DFT results

HSE06 predicts that BaScPd2Ga2 (P-3m1) has an average volume per atom of 22 Å³ per atom.
vdW-DF2 gives Au3Na3H4F2 (Cm) an electron effective mass m* of 0.94 mₑ.
r2SCAN predicts that V2O (P-3m1) has an average volume per atom of 10 Å³ per atom.
LDA gives RbCd2BO3Br2 (R32) (on the lattice of RbZn2BO3Br2) a calculated bandgap of 2.3 eV.
PET-OMat-S (machine-learned potential) gives Ni2GaSb (P-6m2) a frequency of the lowest Γ-point optical mode (negative values denote imaginary frequencies) of 137.8 cm-1.
SCAN+rVV10 predicts that SrSnPbTe3 (Imm2) has a formation enthalpy of -0.8 eV atom⁻¹.
EAM (force field) gives AlNi6Zr (P4/mmm) (under biaxial strain of -1.5% in the (110) plane) a strain energy E_s of 4.009 meV/atom and an average in-plane stress (σ_xx + σ_yy)/2 (tensile > 0) of -3.524 GPa.
PBEsol predicts that Ga2Mg6N (Fm-3m) (remark: without LO-TO splitting) has a maximum zone-center phonon frequency (no LO-TO splitting) of 481 cm-1.
BLYP predicts that In2Ni (Fm-3m) (under biaxial strain of +2% in the (001) plane) (remark: without LO-TO splitting) has a maximum zone-center phonon frequency (no LO-TO splitting) of 126 cm-1.
SevenNet-l3i5 (machine-learned potential) predicts that SnGeSi (P3m1) (under biaxial strain of +2% in the (0001) plane) has a frequency of the lowest Γ-point optical mode (negative values denote imaginary frequencies) of 49.69 cm-1.
HISS gives Ge4O2SBr2 (C2/m) a calculated bandgap of 2.0 eV.
B3PW91 predicts that Al2GaBAs4 (P3m1) has a calculated E_g^dir of 1.151 eV.
PBEsol gives Mn2Al3In (Fmmm) a magnetic moment of 0.4 Bohr magnetons per atom.
PBEsol predicts that La2Y2O (P4/mmm) has a density of states within about 0.4 eV of the Fermi energy of 0.983 states/eV per atom and a max. Γ phonon freq. (computed cell) of 362.7 cm-1.
PBEsol predicts that Li2ScTlS2Se2 (P1) has a static k value of 11.
PBEsol predicts that Ca2N2H (C2/c) has an average volume per atom of 14 Å³ per atom.
r2SCAN+D3(BJ) gives HfPt3S8 (P-3m1) (+3% biaxial strain in the (0001) plane) an a-axis lattice constant of 3.673 Å, a cell parameter along the c axis of 20.38 Å, a theoretical density of 7.116 g cm⁻³, an average nearest-neighbor distance ⟨d_NN⟩ of 2.449 Å, a shortest bond length from Pt to its first coordination sphere of 2.414 Å and a first-shell Pt bond distance (max.) of 2.419 Å.
HSE06 gives ordered Sc0.875In0.125N (Cmmm) a calculated bandgap of 1.5 eV.
PET-OMat-S (machine-learned potential) gives ordered YHf0.75Zr0.25As (C2/m) a bulk modulus K of 92 GPa.
rVV10 predicts that PtS2Cl2 (C2/m) has an electron effective mass m* of 1.08 mₑ.
PET-OMat-S (machine-learned potential) predicts that Sc2Pt3Zn (P-3m1) (remark: without LO-TO splitting) has a maximum zone-center phonon frequency (no LO-TO splitting) of 231 cm-1.
HSE06 gives In2NbTi (P4/mmm) a calculated bandgap of 0.0 eV.
PET-OMAD-S (machine-learned potential) gives ordered Cd0.6Zn0.4Se0.4Te0.6 (R3m) a Voigt–Reuss–Hill shear modulus of 16.89 GPa, a Hill Young's modulus E_H of 45.24 GPa, an elastic constant C11 of 70.83 GPa, an elastic constant C12 of 34.34 GPa, an elastic constant C13 of 32.10 GPa and an elastic constant C33 of 83.57 GPa.
rVV10 predicts that LiS8 (P-1) (under an applied pressure of 6 GPa) has a first-shell S bond distance (max.) of 1.922 Å and a relative change in volume ΔV/V_0 of -14.44 %.
r2SCAN predicts that NiPt2Mg (Cmmm) ([010]–[100] shear strain: +2.25%) has a magnetic moment of 0.3 Bohr magnetons per atom.
PBEsol predicts that CuSiAsTe (R3m) (remark: without LO-TO splitting) has a maximum zone-center phonon frequency (no LO-TO splitting) of 355 cm-1.
PBEsol+DMFT gives SrCu2O3 (Cmmm) a largest lasting magnetic moment of any d shell in the paramagnetic regime of 0.789 μ_B and a maximum equal-time d-shell moment of 0.918 μ_B.
DD-PBE0 gives GaAl3BP5 (R3m) a calculated bandgap of 1.6 eV.
mBEEF predicts that InSn2Te3 (P-3m1) has a formation enthalpy of -0.2 eV atom⁻¹.
r2SCAN+SOC gives Cd3Ba3SbAs2H3 (R3) (same cell size and shape as Ba3Mg3SbAs2H3) a calculated bandgap of 1.4 eV.
optPBE-vdW gives Ca5As5P3 (Cm) an electron effective mass m* of 0.46 mₑ.
r2SCAN predicts that SrO2 (Cmcm) (same cell size and shape as CaO2) has a calculated bandgap of 3.2 eV.